First-principles data

compound & space group & case & theory & density of states within about 0.2 eV of the Fermi level [states/eV per atom] \\
\hline
VHfTaC$_3$ & I4mm & (1 0 0) surface plane, 9.4 Å slab & HISS+SOC & 0.252 \\
Ag$_8$P & I4/mmm & (1 1 0) surface plane, 12.1 Å slab & r²SCAN & 0.296 \\